NH2NH on Ru(10-15) in the presence of preadsorbed EtCp (1.8 ligands/nm²), A = 1.69 nm² by optB88-vdW//rev-vdW-DF2 (remark: the same calculation in rev-vdW-DF2 missed its lab check on clean surfaces; the clean surface was searched harder than the layer; the clean surface's cell may differ in width) → change in adsorption energy from the clean surface (positive if weaker) 0.21 eV
extra O atom at an interstitial site near the amorphous HfO2/amorphous InGaZnO4 interface, 6.1 Å into the amorphous InGaZnO4 from interface 1, bonded to 1 In + 1 O + 1 Zn at charge 0, bonded to 3 Ga + 1 In at charge -2 by TASK (remark: one site in one model; the glass itself may hold the carrier; the same calculation in HSE06 missed its lab check) → transition level above valence band of amorphous InGaZnO4 (0/-2) 0.76 eV
gas-phase ion-pair formation e⁻ + PdMe2(PMe3) → PdMe2⁻ + PMe3⁺ + e⁻ by PBE0-D3(BJ)//ωB97X-D3(BJ) (remark: not checked against measurements) → thermochemical threshold energy at 0 K 8.24 eV
H diffusion along the coincidence interface of Cu(111) with two sheets of graphene, commensurate 12:13 surface cells, θ = 16.1°, ε(graphene) = -1.5%, -1.5% by rev-vdW-DF2 (remark: the same calculation in r2SCAN missed its lab check; an idealized interface) → segregation energy from its most stable site in bulk Cu (negative if bound) -0.61 eV
ordered Hf0.5Zr0.5O2 [Pc], vacancy–W complex (Vac_O–W_Hf), polar orthorhombic phase, Hf and Zr in alternate (001) planes, charge 0, spin 1, on the O site with 2 Hf and 2 Zr at a mean 2.19 Å, about C1 symmetry by DD-PBE0 on HSE06 geometries → net spin on all the Hf atoms 0.01 electrons, net spin on all the O atoms 0.38 electrons, net spin on all the W atoms 1.60 electrons, net spin on all the Zr atoms 0.01 electrons
GaP, H–Si complex (H_i–Si_Ga), charge +1, spin 1/2, about C3v symmetry, nucleus: P with 1 Si at 2.24 Å and 3 Ga at 2.38 to 2.41 Å, 4.31 Å from the atom with the most spin, mean of 3 alike by HSE06 hybrid DFT (remark: this charge is never the stable one; the isotropic part lacks core polarization) → principal ³¹P hyperfine value (smallest in size) -1.34 MHz, principal ³¹P hyperfine value (middle in size) 2.60 MHz, principal ³¹P hyperfine value (largest in size) 22.5 MHz
amorphous In-Ga-Zn-O (In:Ga:Zn = 1:4:1), Ga atom (bonded to 5 O; 3.52 Å from the defect) at an O vacancy (charge +2; the missing O was bonded to 1 In, 2 Ga and 1 Zn; nearest metals Ga at 1.9 Å, Zn at 2.2 Å, In at 2.3 Å, Ga at 2.4 Å and Ga at 3.5 Å) by LAK on r²SCAN geometries (remark: such values missed their lab check; a learned potential made the glass; includes a lasting rearrangement of the glass) → quadrupole coupling C_Q of ⁷¹Ga 24.5 MHz
the gas-phase protolysis MoOCl4 + CH3C(O)OH → MoO(CH3C(O)O)Cl3 + HCl by PW6B95-D3(BJ)//ωB97X-D3(BJ) (remark: the same calculation in ωB97M-V missed its lab check on transition metals' reaction enthalpies) → reaction enthalpy at 298 K -7.3 kJ/mol
the gas-phase dissociative electron attachment e⁻ + Hf(GeH3)(NMe2)3 → Hf(GeH3)(NMe2)2 + NMe2⁻ by PBE0-D3(BJ)//ωB97X-D3(BJ) (remark: not checked against measurements) → thermochemical threshold energy at 0 K 3.83 eV
gaseous SeMe(NCO), name: (isocyanato)(methyl)selenium by binary-encounter-Bethe (BEB) theory on G0W0 levels//ωB97X-D3(BJ) (remark: not checked against measurements) → electron-impact ionization rate coefficient (Maxwellian electrons, kT = 2 eV) 3.9e-16 m³/s, electron-impact ionization rate coefficient (Maxwellian electrons, kT = 3 eV) 2.7e-15 m³/s, electron-impact ionization rate coefficient (Maxwellian electrons, kT = 5 eV) 1.6e-14 m³/s, electron-impact ionization rate coefficient (Maxwellian electrons, kT = 10 eV) 8.2e-14 m³/s
zinc-blende ZnSe [F-43m], Pt on Zn's site by r²SCAN with HSE06 band edges (remark: spin-orbit coupling matters here, and is left out; less sure for a partly filled d or f shell; a charge may not be stable; the host's gap may be too narrow) → transition level above valence band (-1/-2) 2.18 eV, transition level below conduction band (-1/-2) 0.24 eV
interstitial H in amorphous In-Ga oxide (In:Ga = 1:2), 180-atom sample no. 2 by DD-PBE0 + transition-state theory with r²SCAN prefactors (remark: a learned potential made the glass; the activation energy is too high, to judge by measurements) → log10 of the defect's diffusivity in cm²/s (charge +1, at 100 °C) -16.7, log10 of the defect's diffusivity in cm²/s (charge +1, at 200 °C) -13.5, log10 of the defect's diffusivity in cm²/s (charge +1, at 300 °C) -11.5, log10 of the defect's diffusivity in cm²/s (charge +1, at 400 °C) -10.1
gas-phase insertion pathway from CrO2Cl2 + SiF2 to CrO2(SiClF2)Cl by transition-state theory with Eckart tunneling on PBE0-D3(BJ)//ωB97X-D3(BJ) (remark: the same calculation in ωB97M-V missed its lab check on rates; may be far slower at low pressure) → log10 of the rate constant in cm³ molecule⁻¹ s⁻¹ (100 °C, high-pressure limit) -15.1, log10 of the rate constant in cm³ molecule⁻¹ s⁻¹ (200 °C, high-pressure limit) -14.9, log10 of the rate constant in cm³ molecule⁻¹ s⁻¹ (300 °C, high-pressure limit) -14.7, log10 of the rate constant in cm³ molecule⁻¹ s⁻¹ (400 °C, high-pressure limit) -14.6
amorphous Ga-Zn oxide (Ga:Zn = 1:1), Ga atom (bonded to 4 O; 3.44 Å from the defect) at an O vacancy (charge 0; the missing O was bonded to 1 Ga and 2 Zn; nearest metals Zn at 1.4 Å, Ga at 1.7 Å, Zn at 1.9 Å, Ga at 3.1 Å and Ga at 3.4 Å) by HSE06 on r²SCAN geometries (remark: such values missed their lab check; a learned potential made the glass) → quadrupole coupling C_Q of ⁷¹Ga 9.4 MHz
Mo(110)/wz-Zn0.67Mg0.33O(0001)/Mo(110) heterostructure under short-circuit conditions, 8 cation planes thick, ordered alloy with zigzag chains of the minority cation, bcc Mo strained to the film, single domain by RPBE on r²SCAN+rVV10 geometries (remark: the same calculation in r2SCAN+rVV10 missed its lab check; the electrode is strained by up to 5.3%; an interface reacted; carriers spilled into the film in r2SCAN+rVV10, so barriers and fields reflect a pinned band edge, not the interface; includes any change in the interface's bonding) → change in the electron barrier on polarization switching (pointing away from the electrode minus toward it) -0.56 eV
amorphous In-Zn oxide (In:Zn = 1:5), O atom (of a hydroxyl; neighbours Zn at 1.99 Å (which has 4 O), Zn at 2.04 Å (4 O), Zn at 2.10 Å (5 O); H at 0.966 Å; 0.97 Å from the defect) at interstitial H (charge +1; as a hydroxyl; nearest metals Zn at 2.3 Å, Zn at 2.4 Å, Zn at 2.4 Å, Zn at 2.5 Å and Zn at 2.9 Å), 1 eV broadening, energy scale calibrated to ZnO's measured peak by r²SCAN with a full core hole (remark: such values missed their lab check; a learned potential made the glass; includes a lasting rearrangement of the glass) → peak energy of the O K-edge absorption (5th of 5 peaks) 546.2 eV
Si vacancy near the Si4O5N2/Si(001) interface, d_int = 1.0 Å (in Si, from interface #1) by HSE06 hybrid DFT (remark: one site in one model; this method missed its lab check) → transition level above valence band of Si (+1/0) 0.40 eV
C [Fd-3m], N on C's site next to Sn on C's site, in its lowest form at each charge by DD-r²SCAN → lowest principal value of the elastic dipole (positive if it expands the crystal) (charge -1, Fermi level at the valence band top) 28.9 eV, middle principal value of the elastic dipole (positive if it expands the crystal) (charge -1, Fermi level at the valence band top) 49.8 eV, highest principal value of the elastic dipole (positive if it expands the crystal) (charge -1, Fermi level at the valence band top) 84.0 eV
product complex of the gas-phase ligand exchange SnCl2 + Al(N(CH3)2)3 → Sn(N(CH3)2)Cl + Al(N(CH3)2)2Cl, spin multiplicity 1 by PBE0-D3(BJ)//ωB97X-D3(BJ) (remark: not checked against measurements) → enthalpy at 298 K relative to the separated reactants -219.8 kJ/mol
missing As atom near the interface of a HfO2 film on GaAs(110), IF 1, upper (110) GaAs face against HfO2, depth 7.1 Å in GaAs, NN: 4 Ga by HSE06 hybrid DFT (remark: one site in one model; one charge is only metastable; this method missed its lab check) → vertical level above valence band of GaAs (charge +2 to +1) 0.45 eV, relaxation energy after the vertical transition (charge +2 to +1) 0.78 eV, mass-weighted displacement ΔQ between the charge states (+2/+1) 11.2 amu^½ Å
trimethylgallium molecule adsorbed on the bare (100) surface of TaC, 0.78 intact molecules per nm² by r²SCAN+rVV10 → shortest bond from adsorbate C to surface Ta 2.66 Å, shortest bond from adsorbate Ga to surface C 2.12 Å, largest change in Ga-C bond length on adsorption 0.083 Å
a free-standing (112) film of 8 cation layers cut from tetragonal (P42/nmc) HfO2, indexed on a 3.6 × 3.6 × 5.2 Å cell, with 3 × (O added as a peroxide) on each face per 36 Å² cell by PBEsol on r²SCAN+rVV10 geometries (remark: not checked against measurements; the bare film is only metastable; it may have no barrier to the lower form; only metastable) → energy change from the bare film (per O added as a peroxide, taking up O2, negative if favorable) 0.196 eV
the aqueous cleavage of the Ge-H bond of GeH(GeH3)2-H (a cluster model of germanium) by NH2O⁻, 3 further explicit waters, etchant at 1 mol/L, associative path by ωB97M-V/C-PCM//B3LYP-D4 (remark: this method missed its lab check; no saddle was found, so a constrained structure stands in for it) → Gibbs energy of the first transition state relative to the separated reactants (Ge-O forms, 25 °C) 62.1 kJ/mol
atomic H on NiSi2(111), Si termination, precovered by 10.4 Si per nm², A = 1.15 nm² by rev-vdW-DF2 (remark: this method missed its lab check on clean surfaces) → formation energy (against H2(g)) -0.56 eV, change in adsorption energy from the clean surface (positive if weaker) -0.27 eV
Ni6 adsorbed on clean wurtzite ZnO(10-10), lowest-energy isomer identified, without surface reaction by r²SCAN+rVV10 (remark: this method missed its lab check; the intact adatom is only metastable) → binding energy per atom against isolated adatoms (positive if bound) 0.89 eV, energy to detach one atom as an isolated adatom 1.06 eV
clean MgO(100), ordered monolayer of the thiol C6H6S (R-SH → RS* + H*, R = phenyl, H* on a surface anion), 4.55 × 10¹⁴ molecules/cm², 2 per cell by rev-vdW-DF2 (remark: this kind of calculation missed its lab check; such tilts were far too large; protons moved, so the layer isn't quite the equation's product) → mean tilt of the tails from the surface normal 40 degrees
heavily Zn-doped GaAlAs2 (P-4m2) with 6.25% substitution on the Ga sublattice (6.8×10²⁰ cm⁻³), non-SOC calculation, ordered alloy host at its undoped r2SCAN lattice constants, periodic neutral impurity array by TASK on r²SCAN geometries (remark: the same calculation in HSE06 missed its lab check) → calculated change in the band gap on doping (between the host-like band edges) -0.017 eV
near-interface Ga dangling bond with three N back-bonds at Si3N4 on both polar faces of Al0.25Ga0.75N, 0.6 Å into the Al0.25Ga0.75N from interface 1, the metal face, (0001), of Al0.25Ga0.75N against Si3N4, total charge 0, reaction: Ga-H → bare Ga + H on a nearby anion by HISS (remark: one path at one site in one model; a route with other bond changes is lower; the products have a lower arrangement; not checked against measurements) → reverse barrier 0.94 eV
amorphous In-Ga-Zn oxide (In:Ga:Zn = 1:3:2), O atom (bonded to 1 In, 1 Ga and 1 Zn; 3.56 Å from the defect) at an O vacancy (charge 0; the missing O was bonded to 2 Ga and 1 Zn; nearest metals Ga at 1.7 Å, Ga at 1.7 Å, Zn at 2.8 Å, Ga at 3.2 Å and Ga at 3.3 Å) by HSE06 on r²SCAN geometries (remark: such values missed their lab check; a learned potential made the glass) → quadrupole coupling C_Q of ¹⁷O 4.96 MHz
Ni atom dissolved interstitially in amorphous Si4O5N2, net charge +1, mean of the cells by r²SCAN+rVV10 on r²SCAN geometries (remark: not checked against measurements; a learned potential made the glass) → barrier to migrate 10 Å from its lowest site 1.83 eV
ordered AlSb0.125As0.875 [F-43m], W atom occupying an Al lattice site (W_Al), ordered alloy, 16e Wyckoff site, As3Sb1 coordination, average bond length 2.49 Å, chemical potentials of the pure elements by HSE06 hybrid DFT (remark: a hybrid suits this metal reservoir poorly; not checked against measurements) → formation energy with Fermi level in mid gap 3.91 eV, most stable charge with Fermi level in mid gap 1 e, formation energy with Fermi level at valence band top (charge +1) 3.08 eV, formation energy with Fermi level at valence band top (charge 0) 4.25 eV
β-Si3N4(0001) surface terminated with 6.0 NH2 and 6.0 NH per nm², band of the rock of CH2 bonded to two C (the higher in wavenumber of 2 such; one mode per cell) at the reacting site after the step Ru(chd)(CO)3 → Ru(chd)(CO)2* + CO (chd = 1,3-cyclohexadiene), simulation cell of 1.5 nm² by DFT (PBEsol) (remark: such values missed their lab check in r2SCAN+rVV10; the product may have lower forms) → harmonic wavenumber 1001 cm-1